Simulation summary

We ran AK13 on InGa5Te3Se3 (Cm) (at 1.5 GPa) and found that its computed band-gap energy is 1.65 eV.
When rhombohedral Ba2BiTaO6 (at 2 GPa) is calculated with DFT-HSE06, the volume change is -1.405 %.
We ran DFT-r2SCAN on CdTa2Mo (P4/mmm) (on the lattice of CdZr2Mo) (remark: doubtful) and found that its average electron speed at the Fermi level is 2.496 10⁵ m/s.
When Al3BP4 (R3m) is calculated with DFT-r2SCAN, the computed band-gap energy is 1.46 eV.